| Crystal | Space group | Functional | Maximum polar-mode LO frequency ωLO [1/cm] |
|---|---|---|---|
| CaAl2As2O7 | R32, rhombohedral | r2SCAN | 1081 |